| Formula | Space group | Case | Theory | Remark | Work function [eV] |
|---|---|---|---|---|---|
| rhombohedral V6WO12 | R-3 | (11-20) face, 8.9 Å thick layer | GGA-PBEsol | - | 3.76 |
| rhombohedral BaMgPdAl | R3m | (11-20) face, 11.2 Å thick layer | mBEEF | - | 3.04 |
| trigonal ordered PdTeSe0.5S0.5 | P3m1 | 2D sheet, 3L | r²SCAN+D3(BJ) | doubtful | 6.14 |
| trigonal RhCu2Al3 | P-3m1 | (11-20) face, 6.3 Å thick layer | r²SCAN | - | 4.80 |
| Ti2InN | - | (11-20)-cut slab, thickness ≈ 9 Å, indices referred to the ordered cell | mTASK | - | 3.01 |
| tetragonal Ti4IrCu | P4/mmm | (110) face, 8.5 Å thick layer | GGA-PBEsol | - | 4.14 |
| tetragonal Ti2Ni | I4/mcm | (101) face, 13.2 Å thick layer | r²SCAN | - | 3.83 |
| CaVGe3 | P63/mmc | (10-10) surface, 15.9 Å film | r²SCAN | - | 4.15 |